PBEsol run on Cu (Fm-3m), randomly placed W atoms on Cu sites, 5.8 per 100 lattice sites finished: density of states at the Fermi level = 0.41 states/(eV atom)
rev-vdW-DF2 run on SiH2CH3 adsorbed on Si-terminated PtSi(011) (axes b < a < c) precovered with 6.3 Cl per nm², lateral cell area: 1.58 nm² (remark: the surface itself rearranges) finished: shortest bond from adsorbate Si to surface Pt = 2.47 Å, C-H bond length within the adsorbate = 1.10 Å, C-Si bond length within the adsorbate = 1.88 Å, Si-H bond length within the adsorbate = 1.49 Å
RPBE on r2SCAN geometries run on TaN (P-62m), Be migration by the vacancy mechanism, on Ta's site, paired with a vacancy of Ta (remark: not checked against measurements; may not be converged with the cell's size) finished: solute-vacancy binding energy (positive if they attract) = 0.39 eV
PBEsol on HSE06 geometries run on HfO2 on (001)-oriented Si, Si vacancy (charge 0; 0.4 Å into the Si from the interface; nearest its centre are O at 2.0 Å, Si at 2.1 Å and Si at 2.2 Å) in a stack (remark: atoms' shifts narrowly missed their lab check; one small model of the interface) finished: initial-state Si 2p binding-energy shift caused by the defect (one atom 3.5 Å from the defect's centre) = -0.10 eV, initial-state Si 2p binding-energy shift caused by the defect (one atom 3.7 Å from the defect's centre, the lower in value of 2 sorts there) = -0.05 eV, initial-state Si 2p binding-energy shift caused by the defect (one atom 3.7 Å from the defect's centre, the higher in value of 2 sorts there) = 0.26 eV, initial-state Hf 4f binding-energy shift caused by the defect (one atom 3.7 Å from the defect's centre) = 0.41 eV, initial-state O 1s binding-energy shift caused by the defect (one atom 3.8 Å from the defect's centre) = 0.04 eV, initial-state Si 2p binding-energy shift caused by the defect (mean over 2 atoms 3.9 Å from the defect's centre, the lower in value of 2 sorts there) = -0.01 eV